DFT results

DFT-r2SCAN gives AuP2 (C2/c, No. 15) a principal EFG component Vzz at the Au site of 35.5 ×10²¹ V/m², a (Vxx − Vyy)/Vzz at the Au site of 0.16, an Au quadrupolar coupling magnitude of 469 MHz and an Au NQR frequency ν_NQR (highest line) of 235 MHz.
DFT-r2SCAN predicts that Hf6IrGa2 (P-62m) has a principal EFG component Vzz at the Ir site of 50.4 ×10²¹ V/m², a (Vxx − Vyy)/Vzz at the Ir site of 0.00, an Ir quadrupolar coupling magnitude of 995 MHz and an Ir NQR frequency ν_NQR (highest line) of 498 MHz.
DFT-r2SCAN predicts that Zn4IrMn (Cmcm, No. 63) has a principal EFG component Vzz at the Ir site of -13.4 ×10²¹ V/m² and a (Vxx − Vyy)/Vzz at the Ir site of 0.04.
DFT-r2SCAN gives Y2Ni4IrGa3 (P-4m2) a principal EFG component Vzz at the Ir site of -10.6 ×10²¹ V/m², a (Vxx − Vyy)/Vzz at the Ir site of 0.00, an Ir quadrupolar coupling magnitude of 209 MHz and an Ir NQR frequency ν_NQR (highest line) of 105 MHz.
r2SCAN+rVV10 gives AuAgBaGeS4 (C2, No. 5) a principal EFG component Vzz at the Au site of -41.4 ×10²¹ V/m², a (Vxx − Vyy)/Vzz at the Au site of 0.13, an Au quadrupolar coupling magnitude of 547 MHz and an Au NQR frequency ν_NQR (highest line) of 274 MHz.
DFT-r2SCAN predicts that Sn3Au2Sr2 (Cmcm, No. 63) has a principal EFG component Vzz at the Au site of -11.2 ×10²¹ V/m², a (Vxx − Vyy)/Vzz at the Au site of 0.65, an Au quadrupolar coupling magnitude of 148 MHz and an Au NQR frequency ν_NQR (highest line) of 78.9 MHz.
DFT-r2SCAN gives NbIr (P4/mmm) a principal EFG component Vzz at the Ir site of 7.12 ×10²¹ V/m² and a (Vxx − Vyy)/Vzz at the Ir site of 0.00.
DFT-r2SCAN gives Pt2Zr2Hf3 (C2/m, No. 12) a principal EFG component Vzz at the Pt site of 33.6 ×10²¹ V/m² and a (Vxx − Vyy)/Vzz at the Pt site of 0.46.